Simulation summary

r²SCAN run on pyrochlore bismuth platinate finished: theoretical minimum direct band gap = 1.17 eV
r²SCAN run on TaCoSi (F-43m, No. 216), temperature: 300 finished: phonon thermal conductivity κph in the direction where it is highest, from the Boltzmann equation with r2SCAN at 300 K = 33.31 W/m-K, mean κ_lat at 300 K with no phonon–isotope scattering (r2SCAN phonon BTE) = 33.46 W/m-K, Γ_4ph/Γ_total of heat-carrying phonons at 300 K (r2SCAN, BTE) = 1.8 %, thermal-conductivity-weighted median phonon mean free path at 300 K from r2SCAN BTE calculations = 210.3 nm, phononic thermal conductivity κph parallel to the crystallographic a axis at 300 K from the BTE at the r2SCAN level = 33.31 W/m-K, κph(300 K) parallel to b from the Peierls–Boltzmann equation at the r²SCAN level = 33.31 W/m-K
r2SCAN+rVV10 run on La8Mg2P3S6 (P-3m1, No. 164) finished: ρ = 4.84 g/cm3, decomposition energy ΔEd (compound minus competing phases) = 86 meV per atom, cohesive energy (E_coh) = 5.51 eV atom⁻¹, N(EF) = 0.34 per eV per atom
r2SCAN+rVV10 run on HfSn2S4 (C2/m, No. 12) finished: magnetic moment = 0.00 μB/atom
r2SCAN, from the optical spectrum run on CaTa6O12 (Imm2, No. 44) finished: plasma frequency of the Drude term = 1.72 eV
r2SCAN+rVV10 run on MgSi2B2 (P-3m1, No. 164) finished: magnetic moment = 0.00 μB/atom
ensemble Monte Carlo (on r2SCAN's valleys corrected by HSE06) run on Cd3Te2S (P31m), bands: hse06, direction: fastest, kelvin: 300, field: 100, length: 50 finished: peak drift velocity vp of electrons = 1.62 10⁷ cm/s, field strength at which the electron drift velocity rises to 90% of its maximum = 19 kV/cm, electron v_avg from x = 0 to 50 nm under an applied field of 100 kV/cm = 3.37 10⁷ cm/s, electron drift mobility in the field direction from Monte Carlo simulation = 940 cm² V⁻¹ s⁻¹
r²SCAN run on TaV2O4F2 (P42/mnm, No. 136), (101) slab finished: surface energy per unit area = 1.05 J m⁻²
r²SCAN run on BaCaFeN2 (C2/m, No. 12) finished: ΔHf = -0.76 eV atom⁻¹
r²SCAN run on K3AlO3 (C2/m, No. 12) finished: shear modulus of elasticity = 17 GPa, elastic modulus (E) = 47 GPa
Meep, on r2SCAN run on W2ReC3 (P-62c, No. 190), gap: HSE06 finished: mask's best-focus shift between two pitches = 5.4 nm, image contrast of the mask's dense lines = 97.4 %
HSE06 with spin-orbit coupling where it matters, at 300 K run on NaBa2La2AsS4 (C2/m), carriers: holes finished: HSE06 hole DOS mass = 1.93 m_e
DD-r2SCANH with spin-orbit coupling run on Cs2HfO3 (Cmcm, No. 63) finished: theoretical energy band gap = 6.99 eV
HSE run on CuMnF6 (P-1, No. 2), temperature: 300 finished: relative weight of the four-phonon channel in the scattering of phonons that carry heat, from HSE06-based Boltzmann transport at 300 K = 18.0 %, phonon mean free path at which the normalized cumulative κL reaches 0.5 (BTE with HSE06, T = 300 K) = 10.1 nm
r²SCAN run on ScHf5N5 (C2/m, No. 12) finished: B0 = 240 GPa
r2SCAN+rVV10 run on SbNOF6 (P-1) finished: shear modulus of elasticity = 9 GPa, elastic modulus (E) = 23 GPa
r²SCAN run on CoMn5N4 (P4/mmm, No. 123) finished: ρ = 6.28 g/cm3, decomposition energy ΔEd (compound minus competing phases) = 39 meV per atom, cohesive energy (E_coh) = 4.49 eV atom⁻¹, N(EF) = 0.29 per eV per atom
r²SCAN run on Fe5Co7Si4 (P-43m, No. 215) finished: B0 = 238 GPa
r²SCAN run on Sc3AsSe2 (R-3m, No. 166) finished: magnetic moment = 0.00 μB/atom
r2SCAN+U run on Ca4Al3CrSiBO14 (P1, No. 1) finished: shear modulus of elasticity = 52 GPa, elastic modulus (E) = 136 GPa
r²SCAN run on MgSiAs2 (P-42c) finished: average volume per atom = 23.4 Å^3/atom
r²SCAN run on PbU2O2 (I4/mmm, No. 139), (102) slab finished: surface energy per unit area = 0.91 J m⁻²
r2SCAN+U run on Cu2Ta4O11 (R-3c) finished: ΔHf = -2.66 eV atom⁻¹
r²SCAN run on andalusite (Al2SiO5) finished: ρ = 3.15 g/cm3, decomposition energy ΔEd (compound minus competing phases) = -4 meV per atom, cohesive energy (E_coh) = 6.46 eV atom⁻¹ [experimental value: density 3.15 g/cm³ (andalusite, printed as specific gravity)]